- Lu2Ge2O5 in P-3m1, No. 164, on the lattice of Sc2Ge2O5: r²SCAN+rVV10 reflectance (589 nm) 22.18 %, refractive index at 589 nm 2.730, 589 nm extinction coefficient 0.346, refractive index at 193 nm 1.916, 193 nm extinction coefficient 1.586
- PbCa2CuSi2O8 in P-3m1, on the lattice of BaCa2CuSi2O8: PBEsol reflectance (589 nm) 13.53 %, refractive index at 589 nm 2.146, 589 nm extinction coefficient 0.174, refractive index at 193 nm 2.055, 193 nm extinction coefficient 1.347
- BiTaO4 in I41/amd: HSE06+BSE reflectance (589 nm) 16.43 %, refractive index at 589 nm 2.364
- Al5NAs2Sb2 in Cm, at 0.5 GPa: PBEsol reflectance (589 nm) 33.11 %, refractive index at 589 nm 3.664, 589 nm extinction coefficient 0.399, refractive index at 193 nm 1.145, 193 nm extinction coefficient 2.428
- Ir2HgGa in P4/mmm: r2SCAN (remark: doubtful) reflectance (589 nm) 46.20 %, 589 nm extinction coefficient 2.523, refractive index at 193 nm 2.327
- ordered In0.25Ga0.75As0.25Sb0.75 in P3m1, No. 156: rSCAN reflectance (589 nm) 39.83 %, refractive index at 589 nm 4.288, 589 nm extinction coefficient 0.737, refractive index at 193 nm 0.961, 193 nm extinction coefficient 2.377
- Tl4Rh3 in R-3m, No. 166: PBEsol reflectance (589 nm) 50.64 %, refractive index at 589 nm 2.896, 589 nm extinction coefficient 2.879, refractive index at 193 nm 1.191, 193 nm extinction coefficient 1.974
- Al3Fe5 in Cmmm, No. 65, +0.75% uniaxial strain along [001]: BEEF-vdW (remark: doubtful) reflectance (589 nm) 58.59 %, refractive index at 589 nm 2.801, 589 nm extinction coefficient 3.550, refractive index at 193 nm 1.905, 193 nm extinction coefficient 1.873
- Au3LiNaKP2 in R3m, No. 160: LDA (remark: doubtful) reflectance (589 nm) 34.67 %, 589 nm extinction coefficient 1.525
- WO3 in P6/mmm: rVV10 reflectance (589 nm) 32.41 %, refractive index at 589 nm 3.443, 589 nm extinction coefficient 0.795, refractive index at 193 nm 1.649, 193 nm extinction coefficient 1.292; vs lab value: WO3 (P21/c): refractive index 2.5 (single crystal, 298 K, mean of principal indices, modified Chaulnes method)
- A7 P in R-3m, -3% biaxial strain in the (0001) plane: r²SCAN+rVV10 reflectance (589 nm) 56.76 %, refractive index at 589 nm 4.435, 589 nm extinction coefficient 3.389, refractive index at 193 nm 1.442, 193 nm extinction coefficient 3.272; vs lab value: unstrained P (cubic): refractive index 2.12 (at 589 nm)
- La5As4Bi in I4/mmm, No. 139, -3% uniaxial strain along [110], other dimensions held: r2SCAN reflectance (589 nm) 33.30 %, refractive index at 589 nm 3.144, 589 nm extinction coefficient 1.297, refractive index at 193 nm 1.719, 193 nm extinction coefficient 2.498
- PbSnSeTe in P4/nmm, No. 129, -0.75% biaxial strain in the (001) plane: rev-vdW-DF2 reflectance (589 nm) 63.80 %, refractive index at 193 nm 1.285, 193 nm extinction coefficient 1.709
- InCu2AgNi2 in P-6m2, No. 187: r²SCAN-L reflectance (589 nm) 57.45 %, refractive index at 589 nm 2.325, 589 nm extinction coefficient 3.286, refractive index at 193 nm 1.172, 193 nm extinction coefficient 1.861
- InAu2Ni2Pd in P3m1, No. 156: r2SCAN (remark: doubtful: this method may have relaxed the cell to another structure than the given one) reflectance (589 nm) 55.98 %, refractive index at 589 nm 2.390, 589 nm extinction coefficient 3.198, refractive index at 193 nm 1.430, 193 nm extinction coefficient 1.725
- GaAlNi3Ta in P4mm, No. 99: MS-PBEl reflectance (589 nm) 38.86 %, refractive index at 589 nm 2.589, 589 nm extinction coefficient 2.014, refractive index at 193 nm 1.700, 193 nm extinction coefficient 2.662
- AgMg2O6Br in R3, No. 146: EV93 reflectance (589 nm) 25.62 %, refractive index at 589 nm 2.505, 589 nm extinction coefficient 1.089, refractive index at 193 nm 0.939, 193 nm extinction coefficient 1.631
- BaInSn4 in Immm: LDA reflectance (589 nm) 69.61 %, refractive index at 589 nm 2.409, 589 nm extinction coefficient 4.481, refractive index at 193 nm 0.529, 193 nm extinction coefficient 1.878
- CoNbTa2Zr2 in C2/m, No. 12: PBEsol reflectance (589 nm) 65.87 %, refractive index at 589 nm 3.273, 589 nm extinction coefficient 4.483, refractive index at 193 nm 1.318, 193 nm extinction coefficient 2.580
- AlAu6 in R-3, No. 148, at 15 GPa: r2SCAN reflectance (589 nm) 78.65 %, 589 nm extinction coefficient 3.604, refractive index at 193 nm 1.698, 193 nm extinction coefficient 1.433
- PbZn2Au in P4/mmm, No. 123: r2SCAN reflectance (589 nm) 85.51 %, refractive index at 589 nm 1.402, 589 nm extinction coefficient 5.739, 193 nm extinction coefficient 1.806
- CuCo4Mo in I422, No. 97: BEEF-vdW (remark: doubtful) reflectance (589 nm) 63.51 %, refractive index at 589 nm 4.078, 589 nm extinction coefficient 4.349, refractive index at 193 nm 1.092, 193 nm extinction coefficient 2.328
- PbGe2Si5 in Pmm2, at 6 GPa: r²SCAN+rVV10 reflectance (589 nm) 41.62 %, refractive index at 589 nm 4.596, refractive index at 193 nm 1.006, 193 nm extinction coefficient 2.801
- NbAg3 in P4/nmm, -1% uniaxial strain along [001]: r²SCAN-L reflectance (589 nm) 68.72 %, refractive index at 589 nm 2.050, 589 nm extinction coefficient 4.112, refractive index at 193 nm 0.931, 193 nm extinction coefficient 1.710